1. Hf2VC3 (space group P-3m1): SevenNet-l3i5 (machine-learned potential) (remark: without LO-TO splitting) highest phonon wavenumber at q = 0 (without LO–TO splitting) 642 cm^-1
2. B2NP (space group R3m): GGA-PBE (remark: without LO-TO splitting) highest phonon wavenumber at q = 0 (without LO–TO splitting) 970 cm^-1
3. Co3Pd (space group C2/m): EAM (force field) (remark: without LO-TO splitting) highest phonon wavenumber at q = 0 (without LO–TO splitting) 283 cm^-1
4. Zn5Sb (space group R32): PET-OMAD-S (machine-learned potential) (remark: without LO-TO splitting) highest phonon wavenumber at q = 0 (without LO–TO splitting) 210 cm^-1